Computed values

According to RPBE + transition-state theory with a kT/h prefactor, a near-interface O vacancy in the Al-doped HfO₂/SiO₂/Si(001) gate stack (2.3 Å into the amorphous SiO2 from interface 2, the first interface of SiO2 with HfO2, total charge 0, reaction: Si-Si + H2 → Si-H + H-Si) (remark: one path at one site in one model; not checked against measurements) has a log10 of the zero-point-corrected forward rate per second (at 125 °C) of -10.6, a log10 of the zero-point-corrected forward rate per second (at 400 °C) of -0.7, a log10 of the zero-point-corrected reverse rate per second (at 125 °C) of -16.3 and a log10 of the zero-point-corrected reverse rate per second (at 400 °C) of -4.2. At the RPBE + transition-state theory with a kT/h prefactor level, an O vacancy near the interface of SiO2 on Si(001) (model 3) (0.9 Å into the Si from interface 1, total charge 0, reaction: Si-Si + H2 → Si-H + H-Si) (remark: one path at one site in one model; not checked against measurements) shows a log10 of the zero-point-corrected forward rate per second (at 125 °C) of -6.4, a log10 of the zero-point-corrected forward rate per second (at 400 °C) of 1.7, a log10 of the zero-point-corrected reverse rate per second (at 125 °C) of -8.3 and a log10 of the zero-point-corrected reverse rate per second (at 400 °C) of 0.6. At the r2SCAN + transition-state theory with a kT/h prefactor level, a near-interface As dangling bond backed by Al, Ga and In (one each) in an Al₂O₃ on As-terminated In₀.₅Ga₀.₅As(001) stack (1.1 Å into the In0.5Ga0.5As from interface 1, the upper As-terminated (001) face of In0.5Ga0.5As against Al2O3, total charge 0, reaction: among the atoms of As• + NH3, a step that breaks As-As and N-H and forms As-H and As-N) (remark: one path at one site in one model; a more direct path may be much lower; not checked against measurements) shows a log10 of the zero-point-corrected forward rate per second (at 125 °C) of 0.8, a log10 of the zero-point-corrected forward rate per second (at 400 °C) of 6.0, a log10 of the zero-point-corrected reverse rate per second (at 125 °C) of 8.2 and a log10 of the zero-point-corrected reverse rate per second (at 400 °C) of 10.4. According to HISS + transition-state theory with a kT/h prefactor, O-vacancy defect near the interface of an amorphous Hf₀.₅Zr₀.₅O₂ film on amorphous SiO₂ (1.9 Å into the amorphous SiO2 from interface 1, total charge 0, reaction: Si-Si + H2 → Si-H + H-Si) (remark: one path at one site in one model; may include a change elsewhere in the stack; not checked against measurements) has a log10 of the zero-point-corrected forward rate per second (at 125 °C) of -24.6, a log10 of the zero-point-corrected forward rate per second (at 400 °C) of -9.0, a log10 of the zero-point-corrected reverse rate per second (at 125 °C) of -16.4 and a log10 of the zero-point-corrected reverse rate per second (at 400 °C) of -4.2.